First-principles data

At the r2SCAN+rVV10 level, the reaction OH* + MeOH → OMe* + H2O (surface group's replacement) on OH-covered a-InGaZnO4 with 6.9 OH sites per nm² (periodic cell with a 1.16 nm² cross section) (remark: one patch of a glass that a learned potential made) shows a Ga–O interatomic distance for the new bond in the product structure of 1.80 Å and a H–O interatomic distance for the new bond in the product structure of 0.97 Å. According to r2SCAN+rVV10, the reaction O-H* + GaMe3 → O-GaMe2* + CH4 (first ligand exchange) on hydroxylated wurtzite ZnO(10-10) with 3.0 singly coordinated (terminal) OH, 3.0 bridging OH and 3.0 H2O per nm² (1.34 nm² slab cell) has an interatomic distance of the newly created Ga-O bond in the reaction product of 1.91 Å.